Relaxed structures from a DFT study of an As vacancy near the interface of Al2O3 on Ga-terminated GaAs(001)

They can include metastable forms and reference structures, such as a clean host or a free molecule. Learned potentials proposed many of the starting structures, and made any amorphous part.

A periodic cell (Al56As47Ga56H2O95, charge -1), relaxed in r2SCAN:
256
Lattice="11.3358 0 0 0 11.3358 0 -0.0466 0.1965 31.2178" pbc="T T T"
O 1.749 4.104 0.245
Ga 8.685 8.715 0.175
Ga 2.581 8.841 0.246
Ga 8.178 2.761 0.271
Ga 5.809 5.526 0.333
Ga 0.147 11.28 0.324
Ga 5.284 0.499 0.505
Ga 2.88 2.932 0.995
As 9.826 4.31 1.397
As 1.273 7.175 1.488
As 7.077 7.291 1.493
As 4.115 10.083 1.709
As 9.911 10.087 1.748
As 1.355 1.359 1.924
As 6.983 1.492 1.893
As 4.382 4.475 1.966
Ga 8.474 5.767 2.938
Ga 11.239 2.991 3.015
Ga 5.63 8.646 3.021
Ga 2.717 5.883 3.068
Ga 11.318 8.568 3.075
Ga 8.478 0.078 3.223
Ga 2.808 0.045 3.314
Ga 5.722 3.013 3.355
As 9.878 1.593 4.541
As 1.346 4.381 4.462
As 9.866 7.157 4.454
As 4.183 7.28 4.486
As 7.019 10 4.546
As 4.232 1.543 4.623
As 7.147 4.485 4.603
As 1.35 9.961 4.607
Ga 11.288 5.785 5.922
Ga 5.617 5.884 5.946
Ga 8.468 8.575 5.927
Ga 5.657 0.129 6.02
Ga 11.308 0.138 5.967
Ga 2.769 2.986 5.951
Ga 8.485 2.981 6.005
Ga 2.817 8.633 6.023
As 4.196 4.431 7.324
As 9.879 10.021 7.331
As 1.422 1.534 7.397
As 7.068 1.559 7.408
As 9.898 4.393 7.384
As 1.366 7.2 7.37
As 7.021 7.279 7.414
As 4.235 10.06 7.43
Ga 8.481 0.062 8.798
Ga 11.301 2.948 8.772
Ga 5.595 3.021 8.767
Ga 2.801 5.826 8.792
Ga 8.44 5.807 8.776
Ga 11.306 8.642 8.8
Ga 2.87 0.143 8.893
Ga 5.675 8.748 8.928
As 1.348 4.398 10.145
As 9.904 1.506 10.154
As 7.04 4.391 10.182
As 9.837 7.235 10.188
As 4.201 7.255 10.225
As 4.306 1.609 10.291
As 1.407 10.03 10.257
As 7.01 10.267 10.376
Ga 8.158 2.598 11.541
Ga 2.738 2.989 11.541
Ga 11.317 0.155 11.628
Ga 11.215 5.739 11.569
Ga 5.602 5.795 11.598
Ga 8.364 8.641 11.578
Ga 2.869 8.683 11.749
Ga 6.084 1.008 12.066
As 9.76 4.176 12.818
As 1.415 1.544 13.044
As 4.143 4.354 12.956
As 1.327 7.127 13.015
As 6.985 7.237 13.045
As 9.889 9.964 13.006
As 4.44 10.22 12.973
Ga 5.412 2.591 14.139
Ga 8.435 5.645 14.197
Ga 11.243 2.976 14.349
Ga 2.916 0.108 14.414
Ga 2.741 5.682 14.439
Ga 11.296 8.533 14.494
Ga 5.49 8.619 14.514
Ga 8.68 11 14.785
As 6.877 4.244 15.396
As 9.868 1.496 15.809
As 9.798 6.956 15.781
As 1.569 9.932 15.751
As 1.319 4.271 15.929
As 4.003 7.153 15.873
As 4.057 1.632 15.999
As 7.025 9.866 16.142
Ga 8.145 2.878 16.856
Ga 0.23 0.153 16.967
Ga 5.599 5.689 16.955
Ga 5.758 0.389 17.2
Ga 0.142 5.936 17.29
Ga 8.196 7.896 17.335
Ga 2.353 2.685 17.598
Ga 2.646 8.518 17.628
O 6.955 1.748 17.884
O 6.649 7.026 17.917
O 0.891 7.633 17.885
H 5.028 4.653 18.007
O 1.241 1.21 18.208
O 8.663 3.672 18.426
O 11.141 10.365 18.415
O 4.31 8.361 18.629
O 4.769 11.183 18.684
Al 11.097 8.657 18.793
O 11.225 5.057 18.908
O 9.423 7.943 18.854
O 2.781 3.87 19
O 2.293 9.948 19.215
Al 7.521 2.407 19.482
Al 5.801 7.566 19.491
Al 9.999 3.852 19.648
Al 1.095 11.255 19.551
Al 3.993 9.714 19.767
Al 5.194 0.752 20.089
O 6.37 3.749 20.08
Al 4.363 4.021 20.052
Al 1.357 4.727 20.097
O 4.906 6.027 20.191
O 6.904 0.727 20.313
O 9.113 2.285 20.289
O 0.313 3.148 20.344
O 1.87 6.57 20.267
O 7.323 6.886 20.381
O 6.059 9.27 20.433
Al 8.866 7.658 20.57
O -0.031 8.57 20.578
O 4.332 2.198 20.668
O 9.029 4.891 20.846
Al 7.214 5.175 20.79
O 10.881 11.258 20.762
O 1.839 0.856 21.007
Al 3.456 6.661 21.023
O 8.726 9.341 21.1
O 3.808 8.415 21.155
Al 7.319 10.473 21.187
O 4.27 10.982 21.179
Al 9.726 1.109 21.339
O 3.086 4.637 21.268
Al 0.572 7.053 21.398
O 0.299 5.275 21.643
Al 10.393 9.777 21.576
Al 0.889 2.193 21.66
Al 3.38 1.152 21.807
O 9.868 7.115 22.047
O 8.557 0.225 22.216
Al 5.009 9.256 22.218
Al 9.982 5.244 22.378
O 6.749 5.194 22.514
O 10.757 1.824 22.612
O 2.149 2.734 22.813
O 6.462 10.31 22.834
O 3.537 6.529 22.907
Al 2.974 4.468 23.024
O 1.043 7.665 23.01
O 6.026 7.857 23.026
O 6.667 2.099 23.254
O 9.014 3.84 23.303
Al 5.383 6.172 23.316
O 10.743 9.675 23.314
O 3.978 0.839 23.452
Al 7.223 3.785 23.499
O 4.624 4.353 23.617
O 3.716 9.39 23.593
Al 7.65 0.335 23.743
Al 10.637 7.602 23.819
Al 2.643 7.901 23.779
Al 9.836 2.444 23.993
O 10.628 5.807 24.019
Al 7.122 8.856 24.073
O 1.483 0.68 24.276
Al 5.328 1.61 24.267
Al 0.37 10.66 24.46
Al 3.073 10.879 24.453
Al 1.533 2.563 24.606
O 2.024 4.433 24.556
O 8.236 10.18 24.561
O 8.765 7.799 24.678
O 8.754 1.383 24.832
O 11.151 3.073 24.955
O 1.75 9.681 25.01
O 5.293 6.273 25.072
O 6.412 0.489 25.204
O 6.814 4.203 25.151
Al 5.002 4.441 25.403
Al 10.865 4.795 25.396
O 4.677 2.634 25.518
O 2.321 7.175 25.464
Al 9.471 9.375 25.498
O 11.011 8.157 25.567
O 6.102 8.951 25.616
O 10.601 10.77 25.817
O 3.976 11.381 25.937
Al 2.242 5.453 26.015
Al 1.328 8.455 26.226
O 9.387 5.126 26.327
Al 5.847 7.328 26.331
Al 7.79 1.144 26.413
O 2.025 2.299 26.37
Al 5.644 10.52 26.374
Al 8.958 7.092 26.499
Al 3.698 1.717 26.603
O 3.753 4.856 26.643
Al 7.601 4.563 26.709
O 0.622 5.227 26.734
O 7.333 6.5 26.812
O 7.922 2.776 27.034
O 8.868 8.906 27.094
Al 10.54 11.085 27.546
O 4.609 7.232 27.578
O 6.688 11.486 27.607
O 2.086 9.014 27.748
O 9.081 0.688 27.797
Al 0.863 2.299 27.773
O 6.046 4.522 27.796
O 4.827 9.838 27.855
O 0.702 0.553 28.014
O 10.674 3.161 27.989
O 9.939 6.914 27.995
Al 10.398 5.173 28.101
O 4.351 1.674 28.217
Al 4.506 5.537 28.257
Al 9.014 2.649 28.425
Al 3.741 8.533 28.39
O 11.009 9.695 28.502
O 8.623 4.513 28.737
Al 9.654 8.548 28.767
Al 4.824 11.31 28.787
Al 1.422 10.351 28.921
O 1.864 2.845 29.116
O 3.019 5.402 29.097
Al 7.694 11.459 29.221
Al 6.949 4.861 29.288
O 3.019 11.299 29.298
Al 3.141 1.728 29.541
O 0.096 5.348 29.584
O 5.679 6.035 29.728
O 8.431 9.848 29.712
Al 1.713 4.585 29.789
O 8.287 1.852 29.877
O 3.509 8.496 30.068
O 6.014 11.46 30.088
H 10.8 0.982 30.398
O 9.794 7.735 30.471
O 1.172 10.151 30.705
O 6.915 4.239 30.926
O 3.956 1.996 31.055
Ga 10.87 6.271 31.152

A periodic cell (Al56As47Ga56H2O95, net moment 1 μB), relaxed in r2SCAN:
256
Lattice="11.3358 0 0 0 11.3358 0 -0.0466 0.1965 31.2178" pbc="T T T"
Ga 8.688 8.701 0.173
Ga 2.587 8.824 0.242
Ga 8.18 2.745 0.27
O 1.746 4.084 0.257
Ga 5.813 5.509 0.333
Ga 0.153 11.26 0.325
Ga 5.288 0.477 0.502
Ga 2.884 2.91 0.994
As 9.836 4.289 1.396
As 1.283 7.153 1.488
As 7.088 7.268 1.496
As 4.126 10.056 1.711
As 9.921 10.062 1.751
As 1.364 1.333 1.927
As 6.99 1.464 1.893
As 4.39 4.449 1.966
Ga 8.484 5.741 2.931
Ga 11.247 2.965 3.007
Ga 5.638 8.611 3.018
Ga 2.724 5.852 3.06
Ga 11.326 8.54 3.069
Ga 8.486 0.049 3.217
Ga 5.728 2.98 3.348
Ga 2.818 11.352 3.31
As 9.893 1.558 4.538
As 1.357 4.349 4.462
As 9.878 7.126 4.456
As 4.199 7.235 4.488
As 7.031 9.965 4.545
As 4.236 1.514 4.627
As 7.163 4.445 4.595
As 1.364 9.927 4.603
Ga 5.629 5.824 5.936
Ga 11.3 5.752 5.916
Ga 8.479 8.54 5.921
Ga -0.009 0.104 5.955
Ga 5.667 0.091 6.004
Ga 8.501 2.945 5.991
Ga 2.768 2.953 5.954
Ga 2.829 8.59 6.008
As 4.215 4.371 7.339
As 9.901 9.987 7.324
As 1.425 1.498 7.411
As 7.074 1.529 7.394
As 9.916 4.348 7.382
As 1.387 7.157 7.366
As 7.04 7.213 7.403
As 4.238 10.026 7.414
Ga 8.511 0.062 8.753
Ga 5.594 2.938 8.789
Ga 11.307 2.916 8.788
Ga 8.467 5.749 8.772
Ga 2.817 5.774 8.784
Ga -0.007 8.604 8.781
Ga 2.896 0.116 8.889
Ga 5.655 8.662 8.863
As 9.89 1.474 10.187
As 1.409 4.323 10.162
As 7.022 4.352 10.188
As 4.207 7.216 10.221
As 9.891 7.161 10.164
As 1.41 10.016 10.237
As 4.391 1.477 10.347
As 7.109 10.096 10.258
Ga 2.778 2.858 11.547
Ga 11.3 0.086 11.636
Ga 8.234 2.688 11.572
Ga 11.291 5.713 11.555
Ga 5.653 5.817 11.605
Ga 8.483 8.578 11.57
Ga 2.861 8.659 11.704
Ga 6.221 0.379 11.983
As 9.805 4.221 12.844
As 4.112 4.383 12.904
As 1.37 1.532 13.045
As 1.327 7.152 13.02
As 6.995 7.279 13.041
As 9.873 9.964 13.022
As 4.411 10.158 13.018
Ga 8.482 5.739 14.172
Ga 8.185 11.258 14.27
Ga 2.886 0.137 14.382
Ga 11.198 2.955 14.398
Ga 2.715 5.711 14.451
Ga 11.287 8.582 14.498
Ga 5.184 3.206 14.65
Ga 5.507 8.624 14.596
As 9.745 1.401 15.648
As 7.012 4.421 15.567
As 9.805 7.018 15.797
As 1.571 9.969 15.757
As 1.286 4.292 15.925
As 3.978 7.173 15.888
As 4.049 1.601 16.028
As 7.062 9.929 16.08
Ga 0.141 0.169 16.919
Ga 8.221 2.822 16.86
Ga 5.593 5.804 17.044
Ga 5.808 0.37 17.223
Ga 0.129 5.972 17.307
Ga 8.188 7.992 17.337
Ga 2.282 2.73 17.604
Ga 2.623 8.575 17.664
O 6.965 1.764 17.875
O 6.643 7.128 17.949
O 0.881 7.67 17.887
H 5.015 4.705 18.016
O 1.189 1.241 18.152
O 8.708 3.653 18.414
O 11.121 10.393 18.392
O 4.289 8.397 18.633
O 4.76 11.224 18.68
Al 11.08 8.689 18.797
O 11.229 5.084 18.912
O 9.411 7.976 18.853
O 2.779 3.885 18.99
O 2.28 9.987 19.198
Al 7.521 2.427 19.485
Al 5.793 7.618 19.532
Al 1.069 11.293 19.524
Al 10.006 3.869 19.659
Al 3.979 9.75 19.777
Al 5.186 0.783 20.098
O 6.373 3.778 20.06
Al 4.359 4.043 20.062
Al 1.355 4.755 20.112
O 4.893 6.054 20.195
O 6.898 0.749 20.307
O 9.099 2.316 20.317
O 0.312 3.167 20.335
O 1.86 6.599 20.271
O 7.314 6.909 20.399
O 6.054 9.303 20.43
Al 8.861 7.677 20.575
O 11.3 8.599 20.576
O 4.33 2.231 20.676
O 10.867 11.282 20.745
O 9.029 4.918 20.838
Al 7.215 5.195 20.796
O 1.833 0.888 20.972
Al 3.445 6.69 21.028
O 8.719 9.359 21.101
O 3.81 8.443 21.151
Al 7.315 10.496 21.193
O 4.253 11.013 21.173
Al 9.717 1.128 21.345
O 3.066 4.654 21.261
Al 0.556 7.075 21.402
O 0.295 5.289 21.644
Al 10.386 9.803 21.578
Al 0.88 2.21 21.653
Al 3.361 1.185 21.812
O 9.874 7.131 22.043
O 8.553 0.235 22.217
Al 5.004 9.273 22.234
Al 9.977 5.256 22.382
O 6.746 5.202 22.515
O 10.757 1.837 22.611
O 2.152 2.735 22.802
O 6.454 10.326 22.834
O 3.531 6.548 22.903
Al 2.968 4.479 23.02
O 1.037 7.679 23.012
O 6.024 7.869 23.021
O 6.663 2.103 23.252
O 9.011 3.848 23.297
Al 5.378 6.183 23.314
O 10.743 9.695 23.31
O 3.972 0.847 23.449
Al 7.22 3.789 23.498
O 4.618 4.367 23.606
O 3.712 9.4 23.595
Al 7.648 0.344 23.749
Al 10.634 7.613 23.825
Al 2.635 7.914 23.788
Al 9.834 2.454 23.995
O 10.624 5.816 24.019
Al 7.124 8.857 24.076
O 1.48 0.687 24.274
Al 5.324 1.611 24.267
Al 0.367 10.667 24.466
Al 3.069 10.889 24.455
Al 1.532 2.567 24.608
O 2.024 4.435 24.553
O 8.235 10.185 24.56
O 8.765 7.805 24.676
O 8.753 1.391 24.832
O 11.151 3.082 24.951
O 1.749 9.686 25.013
O 6.808 4.204 25.149
O 5.289 6.28 25.069
O 6.412 0.495 25.206
Al 4.995 4.448 25.395
Al 10.863 4.801 25.397
O 4.669 2.642 25.51
O 2.318 7.179 25.465
Al 9.466 9.38 25.505
O 11.009 8.166 25.568
O 6.102 8.952 25.613
O 10.597 10.775 25.821
O 3.978 11.388 25.935
Al 2.242 5.456 26.014
Al 1.326 8.459 26.231
O 9.384 5.126 26.328
Al 5.846 7.329 26.332
Al 7.789 1.148 26.417
O 2.024 2.302 26.372
Al 5.643 10.521 26.371
Al 8.957 7.091 26.502
Al 3.699 1.724 26.604
O 3.753 4.86 26.644
Al 7.597 4.564 26.705
O 0.622 5.231 26.734
O 7.331 6.498 26.808
O 7.925 2.78 27.038
O 8.866 8.903 27.098
O 4.611 7.227 27.583
Al 10.542 11.085 27.552
O 6.684 11.487 27.61
O 9.078 0.683 27.801
Al 0.867 2.295 27.777
O 6.054 4.52 27.802
O 2.089 9.011 27.752
O 4.829 9.835 27.85
O 0.705 0.55 28.019
O 10.679 3.159 27.99
O 9.943 6.911 27.996
Al 10.404 5.17 28.104
O 4.354 1.674 28.217
Al 4.515 5.532 28.263
Al 9.018 2.651 28.429
Al 3.746 8.532 28.39
O 11.011 9.693 28.504
O 8.636 4.51 28.752
Al 9.658 8.543 28.767
Al 4.836 11.31 28.778
Al 1.428 10.348 28.92
O 1.866 2.833 29.124
O 3.043 5.374 29.122
Al 7.701 11.452 29.22
Al 6.959 4.855 29.293
O 3.027 11.29 29.298
Al 3.146 1.719 29.542
O 0.108 5.343 29.585
O 5.696 6.035 29.734
O 8.435 9.84 29.717
Al 1.721 4.571 29.8
O 8.294 1.845 29.88
O 3.518 8.479 30.07
O 6.019 11.451 30.088
H 10.799 0.967 30.409
O 9.8 7.724 30.473
O 1.18 10.137 30.706
O 6.917 4.223 30.93
O 3.959 1.975 31.06
Ga 10.875 6.26 31.148

A periodic cell (Al56As47Ga56H2O95, net moment 1 μB), relaxed in r2SCAN:
256
Lattice="11.3358 0 0 0 11.3358 0 -0.0466 0.1965 31.2178" pbc="T T T"
Ga 8.672 8.705 0.168
Ga 2.575 8.83 0.239
Ga 8.166 2.75 0.267
O 1.735 4.094 0.254
Ga 5.797 5.513 0.328
Ga 0.137 11.264 0.318
Ga 5.275 0.484 0.498
Ga 2.868 2.916 0.99
As 9.819 4.296 1.389
As 1.266 7.16 1.481
As 7.07 7.274 1.49
As 4.111 10.065 1.706
As 9.903 10.068 1.745
As 1.345 1.341 1.919
As 6.972 1.472 1.89
As 4.373 4.455 1.962
Ga 8.466 5.747 2.923
Ga 11.227 2.972 2.998
Ga 5.621 8.62 3.009
Ga 2.704 5.858 3.051
Ga 11.307 8.546 3.061
Ga 8.465 0.054 3.21
Ga 2.799 0.024 3.301
Ga 5.708 2.987 3.345
As 9.859 7.13 4.448
As 9.867 1.568 4.525
As 1.332 4.359 4.452
As 4.176 7.247 4.473
As 7.012 9.969 4.54
As 4.213 1.522 4.622
As 7.143 4.454 4.586
As 1.344 9.935 4.591
Ga 11.297 0.109 5.934
Ga 2.738 2.961 5.944
Ga 5.606 5.838 5.918
Ga 11.279 5.759 5.912
Ga 8.459 8.54 5.914
Ga 5.645 0.098 5.995
Ga 8.479 2.955 5.983
Ga 2.805 8.596 5.995
As 4.181 4.397 7.313
As 9.889 9.985 7.309
As 1.377 1.51 7.39
As 7.054 1.537 7.383
As 9.891 4.357 7.379
As 1.365 7.167 7.36
As 7.019 7.212 7.394
As 4.213 10.03 7.399
Ga 8.502 0.061 8.728
Ga 5.567 2.973 8.744
Ga 2.836 0.114 8.842
Ga 11.27 2.923 8.792
Ga 2.791 5.788 8.781
Ga 8.443 5.753 8.778
Ga 11.307 8.605 8.784
Ga 5.635 8.665 8.845
As 9.856 1.468 10.189
As 1.373 4.34 10.155
As 6.997 4.346 10.183
As 4.195 7.225 10.215
As 9.857 7.179 10.173
As 1.39 10.023 10.235
As 7.089 10.103 10.226
As 4.3 1.522 10.25
Ga 2.745 2.884 11.54
Ga 11.284 0.095 11.639
Ga 8.096 2.577 11.552
Ga 11.239 5.702 11.56
Ga 5.639 5.82 11.599
Ga 8.456 8.608 11.584
Ga 2.872 8.687 11.7
Ga 6.141 0.523 11.751
As 9.74 4.165 12.824
As 4.114 4.377 12.901
As 1.366 1.538 13.042
As 1.324 7.147 13.007
As 6.992 7.278 13.037
As 9.871 9.973 13.04
As 4.456 10.225 12.991
Ga 8.485 5.731 14.166
Ga 2.899 0.149 14.374
Ga 11.202 2.975 14.388
Ga 2.726 5.724 14.443
Ga 8.308 11.268 14.424
Ga 11.298 8.577 14.493
Ga 5.203 3.189 14.635
Ga 5.538 8.664 14.574
As 7.01 4.425 15.564
As 9.815 1.441 15.723
As 1.587 9.971 15.748
As 9.812 7.012 15.792
As 1.303 4.302 15.921
As 3.997 7.204 15.859
As 4.061 1.603 16.028
As 7.086 9.921 16.116
Ga 0.19 0.176 16.939
Ga 8.225 2.844 16.872
Ga 5.59 5.818 17.03
Ga 5.82 0.374 17.227
Ga 0.14 5.973 17.305
Ga 8.199 7.978 17.349
Ga 2.304 2.734 17.607
Ga 2.638 8.575 17.655
O 6.974 1.773 17.878
O 0.895 7.672 17.883
H 4.993 4.732 17.999
O 6.65 7.115 17.956
O 1.232 1.239 18.174
O 8.698 3.677 18.428
O 11.145 10.393 18.399
O 4.298 8.393 18.632
O 4.766 11.227 18.681
Al 11.097 8.689 18.8
O 11.236 5.084 18.911
O 9.428 7.969 18.857
O 2.79 3.891 18.994
O 2.294 9.984 19.204
Al 7.524 2.433 19.49
Al 5.8 7.616 19.534
Al 1.087 11.289 19.539
Al 10.009 3.875 19.663
Al 3.992 9.748 19.777
Al 5.189 0.785 20.099
O 6.37 3.781 20.064
Al 4.363 4.045 20.072
Al 1.361 4.756 20.115
O 4.9 6.054 20.204
O 6.902 0.754 20.308
O 9.106 2.317 20.312
O 0.318 3.169 20.339
O 1.865 6.601 20.274
O 7.321 6.914 20.403
O 6.058 9.305 20.428
Al 8.868 7.679 20.576
O -0.027 8.602 20.58
O 4.332 2.231 20.681
O 10.874 11.284 20.749
O 9.031 4.92 20.844
Al 7.215 5.2 20.798
O 1.837 0.885 20.988
Al 3.449 6.692 21.032
O 8.725 9.363 21.097
O 3.817 8.443 21.152
Al 7.319 10.498 21.192
O 4.261 11.013 21.175
Al 9.722 1.13 21.345
O 3.067 4.655 21.266
Al 0.561 7.078 21.405
O 0.297 5.293 21.646
Al 10.391 9.804 21.578
Al 0.884 2.212 21.659
Al 3.369 1.183 21.816
O 9.878 7.136 22.045
O 8.554 0.24 22.216
Al 5.007 9.276 22.236
Al 9.98 5.26 22.385
O 6.746 5.205 22.517
O 10.757 1.84 22.613
O 2.152 2.741 22.81
O 6.457 10.329 22.833
O 3.531 6.552 22.906
Al 2.966 4.484 23.025
O 1.039 7.682 23.016
O 6.024 7.872 23.024
O 6.663 2.108 23.252
O 9.012 3.852 23.301
Al 5.378 6.186 23.317
O 10.743 9.697 23.312
O 3.974 0.85 23.453
Al 7.221 3.793 23.5
O 4.617 4.371 23.61
O 3.713 9.405 23.597
Al 7.648 0.346 23.748
Al 10.636 7.617 23.825
Al 2.636 7.918 23.792
Al 9.834 2.457 23.996
O 10.624 5.821 24.021
Al 7.125 8.86 24.079
O 1.481 0.69 24.277
Al 5.325 1.617 24.268
Al 0.367 10.671 24.466
Al 3.069 10.893 24.457
Al 1.53 2.572 24.61
O 2.019 4.442 24.556
O 8.235 10.189 24.56
O 8.762 7.809 24.676
O 8.751 1.394 24.833
O 11.149 3.085 24.955
O 1.749 9.689 25.013
O 6.807 4.21 25.149
O 5.288 6.284 25.071
O 6.411 0.497 25.205
Al 4.995 4.452 25.399
Al 10.862 4.805 25.398
O 4.67 2.646 25.512
O 2.316 7.183 25.469
Al 9.466 9.385 25.504
O 11.007 8.171 25.568
O 6.101 8.957 25.615
O 10.596 10.78 25.821
O 3.975 11.392 25.938
Al 2.238 5.461 26.017
Al 1.323 8.464 26.232
O 9.382 5.13 26.328
Al 5.843 7.334 26.334
Al 7.785 1.152 26.416
O 2.022 2.307 26.373
Al 5.64 10.524 26.371
Al 8.953 7.096 26.5
Al 3.697 1.729 26.604
O 3.749 4.863 26.644
Al 7.594 4.569 26.707
O 0.617 5.234 26.737
O 7.329 6.504 26.811
O 7.919 2.784 27.037
O 8.862 8.91 27.096
O 4.606 7.233 27.581
Al 10.536 11.091 27.551
O 6.678 11.493 27.61
O 9.072 0.688 27.801
Al 0.86 2.302 27.775
O 6.046 4.526 27.798
O 2.083 9.017 27.753
O 4.824 9.839 27.851
O 0.699 0.556 28.018
O 10.672 3.163 27.989
O 9.939 6.917 27.994
Al 10.397 5.175 28.101
O 4.348 1.68 28.218
Al 4.506 5.537 28.26
Al 9.011 2.656 28.429
Al 3.74 8.537 28.391
O 11.005 9.699 28.503
O 8.627 4.515 28.749
Al 9.651 8.549 28.765
Al 4.828 11.315 28.777
Al 1.421 10.354 28.918
O 1.859 2.841 29.122
O 3.03 5.386 29.115
Al 7.692 11.458 29.218
Al 6.949 4.861 29.29
O 3.02 11.296 29.296
Al 3.137 1.724 29.539
O 0.098 5.348 29.584
O 5.684 6.039 29.73
O 8.425 9.845 29.713
Al 1.712 4.579 29.796
O 8.284 1.851 29.879
O 3.512 8.484 30.07
O 6.011 11.456 30.087
H 10.782 0.968 30.4
O 9.787 7.729 30.47
O 1.17 10.144 30.703
O 6.902 4.227 30.926
O 3.947 1.982 31.059
Ga 10.861 6.265 31.144
